| Crystal | Symmetry | Case | Method | Remark | Result |
|---|---|---|---|---|---|
| amorphous SiO2 with 4.1 OH per 100 Å² of surface | - | inhibitor layer of CF3C2H4SH (bound by CF3C2H4SH + OH* → C3H4SF3* + H2O), surface cell area 1.45 nm², 0.7 molecules nm⁻² | r²SCAN+rVV10 | one patch of a glass that a learned potential made; the slab has a lower form; this layer may not form | HOMO level of the slab relative to vacuum -6.86 eV; slab CBM vs. vacuum -2.06 eV |
| NaCl-type GaN with calcium substituting for 12.5% of the cations and charge-balancing vacancies at 4.17% of the nitrogen positions | - | zero stress, one Ga42Ca6N46 special quasirandom structure (SQS) | r²SCAN+rVV10 | - | mean net Bader charge of Ga 1.64 e; mean net Bader charge of Ca 1.47 e; mean net Bader charge of N -1.69 e |
| W | Im-3m | under (110)[001] shear, all other stress components relaxed | r2SCAN | this method missed its lab check | ideal shear strength τ_max (first peak of true stress vs. strain) 30.3 GPa; ratio of ideal shear strength to shear modulus 0.191 |
| InGaZnO4 | P2/m | Al at the Ga position adjacent to interstitial H, Ga and Zn ordered in rows, charge +1, atom: Al with 5 O at 1.80 to 2.02 Å, part of the defect | r²SCAN ΔSCF | such values missed their lab check, which had only other elements | ΔEB(Al 2p) relative to Al_Ga (q = 0) 0.65 eV; initial-state component of the Al 2p XPS chemical shift, referenced to aluminum substituting for gallium in the 0 charge state 0.62 eV; final-state contribution to the Al 2p core-level shift relative to Al on the Ga site in charge state 0 0.03 eV |
| diffusion of the Ni self-interstitial along the coincidence interface of Si-terminated NiSi2(111) with Ti-terminated TiN(111) | - | commensurate 7:12 interface supercell, rotated 10.9°, TiN strained -2.8%/-2.8% | r2SCAN | this method missed its lab check; an idealized interface; a path might leave an antisite behind | migration barrier along [-101] 1.71 eV; migration barrier along [1-21] 1.71 eV; lowest-direction migration energy relative to bulk 0.02 eV; migration barrier in the easiest direction minus the bulk's, plus the segregation energy -1.75 eV |
| Mo | Im-3m | large island, one atomic layer thick, on the (110) facet, reconstruction neglected, 2D equilibrium crystal shape at 0 K from ledges along [1-11], [001] and [1-10] | LDA on rescaled PBEsol geometries | the same calculation in r2SCAN+rVV10 missed its lab check | island shape anisotropy (largest width over smallest width) 1.34; fraction of the island perimeter made up of steps along [1-11] 75 %; fraction of the island perimeter made up of steps along [001] 16 %; fraction of the island perimeter made up of steps along [1-10] 9 % |
| anatase TiO2 co-doped with 2 In substituting for Ti and 2 interstitial Li per 8 formula units | - | minimum-energy configuration among those examined, no residual stress, sp. gr. P1, anatase parent-cell axes (a ≤ b), monodomain at constant strain and 0 K | r²SCAN+rVV10 with PBEsol's Born charges and ε∞ | this method missed its lab check | ⟨εs⟩ 27.1; εa(0) 36.8; static dielectric tensor component εbb 24.2; static dielectric constant along c 20.4 |
| second intermediate in the aqueous cleavage of the Si-O bond of Si(OH)F2-OSiH3 (a cluster model of SiO2) by HF with acetic acid | - | 3 further explicit waters, etchant at 1 mol/L, its parts already together, associative path; at this point: adduct | B3LYP-D4/C-PCM | - | internuclear distance of the scissile Si–O bond to the leaving group 1.901 angstrom |
| Al(CH3CH(CH2)CH3)Cp adsorbed on Al-terminated RuAl(100) | - | - | rev-vdW-DF2 | this method missed its lab check | E_f [reference phases: Al(s), CH4(g), H2(g)] 7.19 eV |
| the reaction SiH4* + Cl* → SiH3* + HCl* on Si-terminated MnP-type RhSi(011) (axes b < a < c) | - | - | rev-vdW-DF2 | this method missed its lab check | activation energy Ea (reference: reactants adsorbed separately) 1.51 eV |
| Pt2Al | Pmma | crystal structure from r²SCAN, cell edges b, c, a in order of increasing length | HSE06 + Boltzmann transport with a constant relaxation time | the same calculation in r2SCAN missed its lab check on Hall coefficients for a constant mean free path; the mean Hall coefficient's sign depends on the scattering that is assumed | ordinary Hall coefficient for B ∥ a and ωcτ ≪ 1 at 295 K (RH < 0 for electrons) -18.3 ×10⁻¹⁰ m³/C; ordinary RH at 295 K (H ∥ b, low-field limit, negative if electron-like) -12.2 ×10⁻¹⁰ m³/C; 295 K low-field ordinary Hall coefficient (B along c, electrons negative, holes positive) 0.262 ×10⁻¹⁰ m³/C; orientationally averaged weak-field ordinary Hall coefficient at 295 K -10.1 ×10⁻¹⁰ m³/C |
| W_Ga with added H near the a-Al2O3/a-InGa3Zn2O8 interface | - | distance from interface 1 into the amorphous InGa3Zn2O8: 0.6 Å | HISS | one site in one model; a metastable level in HSE06; the glass itself may hold the carrier; the passivant doesn't stay bonded at the defect; the same calculation in HSE06 missed its lab check | +3/+2 trap level above the valence band edge of amorphous InGa3Zn2O8 3.47 eV |
| transition state in the aqueous cleavage of the Si-N bond of Si(OH)3-N(SiH3)2 (a cluster model of silicon nitride) by HCl | - | 3 further explicit waters, etchant at 1 mol/L, its parts already together, direct path with no adduct; at this point: Si-Cl forms and Si-N breaks | B3LYP-D4/C-PCM | - | internuclear distance of the scissile Si–N bond to the leaving group 2.368 angstrom; magnitude of the imaginary wavenumber 210 cm^-1; forming Si–Cl bond distance 2.203 angstrom; entering group–reaction centre–leaving group angle 177 deg |
| beta-Si3N4 | P63/m | vacancy on N's site, 2c (on the threefold axis) N site, charge +1, no free-carrier scattering, 1e20 defects/cm³, averaged over directions | PBEsol (partly with r²SCAN force constants) + T-matrix and Boltzmann transport | the same calculation in r2SCAN missed its lab check on dopants that give free carriers; the defect's scattering is probably a little low; this method makes the pure crystal's conductivity far too high; a lower structure may have been missed; this charge state may not be the stable one | increase in thermal resistivity at 300 K 5.2 m K/kW |
| NiAl | Pm-3m | vacancy-mediated Si diffusion, substituting for Al, as a complex with a vacant Al site | r2SCAN | - | Bader charge on Si at the saddle point 0.22 e; transition-state silicon magnetic moment 0.0 μB; V_rel (saddle point) -2.4 Å³; minimum Si-Ni distance at the transition state 2.36 angstrom; minimum Si-Al distance at the transition state 2.87 angstrom |
| monoclinic P21/c ZrO2 with 12.5% cation-site Nd doping and 3.12% of O sites vacant for charge compensation | - | zero stress, one Zr28Nd4O62 special quasirandom structure (SQS) | LDA | not checked against measurements | shortest edge length of the pseudo-cubic unit cell 5.151 angstrom; bpc (apc ≤ bpc ≤ cpc) 5.215 angstrom; long-axis lattice parameter of the pseudocubic cell 5.284 angstrom |